crystal; space group; case; experiment; theory; remark; result
BaPb2S3; P-3m1; -; -; HLE17; -; electron effective mass 0.35 m_e
corundum-type indium sulphide; -; under biaxial strain of -1% in the (112̄0) plane; unstrained In2S3 (β, I41/amd): band gap = 2.0 eV (direct); hybrid DFT (HSE06); -; theoretical band gap Eg 1.52 eV
HfZr₂Ta₃Mn₆; #65; -; -; DFT (r2SCAN); -; net magnetization 0.14 μB per atom
ordered Sn₀.₂₅Si₀.₂₅Ge₀.₅; #160; under biaxial strain of -1.5% in the (0001) plane; -; GFN1-xTB (tight binding); -; V/N 24.9 Å³/atom
BaMgSe₂; #194; -; -; MACE-MPA-0 (machine-learned potential); -; bulk elastic modulus 49 GPa
Tl₃TeCl; #12; -; -; rVV10; -; V/N 35.7 Å³/atom
Au₂Sb; #194; -; -; MACE-MPA-0 (machine-learned potential); -; V/N 22.7 Å³/atom
VPt₅; #123; -; -; hybrid DFT (HSE06); -; theoretical band gap Eg 0.00 eV
Zr₃Ir₆FeCo₂; #12; -; -; LDA (VWN); not the ground state; net magnetization 0.17 μB per atom
GeO2; I4/m; -; GeO2 (rutile, P42/mnm): highest zone-centre phonon = 870 cm⁻¹ (single crystal, B2g, Raman); SevenNet-0+D3(BJ) (machine-learned potential); without LO-TO splitting; highest Γ-point phonon frequency 762 cm^-1
CsKHgF₆; #156; -; -; r2SCAN+rVV10; doubtful: it includes the strain energy of another functional's geometry; ΔEf -1.98 eV per atom
TiWMo₂Si₈; #123; -; -; rev-vdW-DF2; -; V/N 13.7 Å³/atom
CoPt₈; #139; -; -; EAM (force field); -; "G_Hill 73.64 GPa; E_VRH 203.6 GPa; second-order elastic constant C11 394.4 GPa; second-order elastic constant C12 214.0 GPa; second-order elastic constant C13 253.5 GPa; second-order elastic constant C33 360.7 GPa"
Sr₂CAs₂BrI; #8; -; -; DFT (LDA); doubtful; "mean electronic dielectric constant ε∞ 5.678; orientationally averaged refractive index in the long-wavelength limit 2.383"
CoPd7; Fm-3m; -; -; LDA (VWN); -; "density of states N(E) averaged over approximately EF ± 0.2 eV 1.711 states/eV per atom; spin polarization ratio near the Fermi energy -39.98 %; highest spin magnetic moment among all atomic sites 2.122 μ_B"
CdGe₂As₂; #166; -; -; BEEF-vdW; -; theoretical band gap Eg 0.00 eV
Ca₂Zn₄AlGa₃; #21; -; -; DFT (r2SCAN); -; "polycrystalline longitudinal sound velocity 4.696 km s⁻¹; polycrystalline transverse sound velocity 2.642 km s⁻¹; Debye temperature from elastic constants 329.4 K"
beta-beryllia; -; +1% [001] uniaxial strain; -; PET-MAD-S 1.6 (machine-learned potential); -; "energy relative to the unstrained structure 0.892 meV/atom; axial stress under uniaxial loading (tensile positive) 4.075 GPa"
HfNiCuSi₂; #119; -; -; SevenNet-0 (machine-learned potential); -; "second-order elastic constant C44 45.62 GPa; ν_VRH 0.390; polycrystalline longitudinal sound velocity 4.915 km s⁻¹; polycrystalline transverse sound velocity 2.086 km s⁻¹; Debye temperature from elastic constants 291.6 K"
LuFCl₂; #15; at 8 gigapascals; -; DFT (r2SCAN); without LO-TO splitting; highest Γ-point phonon frequency 541 cm^-1
Sr₂Cr₃As₂O₂; #119; (001) in-plane biaxial strain of -3%, no out-of-plane cell relaxation; -; DFT-PBEsol; without LO-TO splitting; highest Γ-point phonon frequency 611 cm^-1
Li₂Mg₂SbAs; #99; -; -; SCAN; -; electron effective mass 0.31 m_e
ZnHgTi₂O₆; #146; -1.2% [0001] uniaxial strain; -; hybrid DFT (HSE06); -; theoretical band gap Eg 4.02 eV
KLiO; #64; -; -; DFT-PBEsol; without LO-TO splitting; highest Γ-point phonon frequency 673 cm^-1
Ti₄CuAg; #123; constrained to the Ti₄AuAg lattice; -; EAM (force field); "doubtful: it relaxed to a cell whose proportions differ from the given one's by over 8%; without LO-TO splitting"; highest Γ-point phonon frequency 237 cm^-1
MgCd2O3; P-3m1; +1.5% biaxial strain in the (0001) plane; -; PET-OMat-S (machine-learned potential); -; V/N 12.6 Å³/atom
NaIH₆; #166; -; -; DFT-PBEsol; -; "mean electronic dielectric constant ε∞ 5.290; orientationally averaged refractive index in the long-wavelength limit 2.300"
MoWIrNi; #69; -; -; r2SCAN+rVV10; -; "density of states N(E) averaged over approximately EF ± 0.4 eV 0.676 states/eV per atom; mixing energy relative to Mo₂IrNi and W₂IrNi in the Pmmm structure -2.417 meV/atom"
Sc2CS; R3m; +1% biaxial strain in the (0001) plane; -; SevenNet-0 (machine-learned potential); -; V/N 15.5 Å³/atom
ZrPd₂Ga; #225; -; -; RPA@r2SCAN; -; ΔEf -0.77 eV per atom
HfO2; P42/nmc; -2.4% biaxial strain in the (100) plane; -; DFT-PBEsol; -; "energy relative to the unstrained structure 13.03 meV/atom; average in-plane stress (tensile positive) -8.315 GPa"
Ta₂NbRu; #225; -; -; LDA+SOC; -; "density of states N(E) averaged over approximately EF ± 0.2 eV 0.620 states/eV per atom; mean Fermi velocity ⟨vF⟩ 4.901 10⁵ m/s"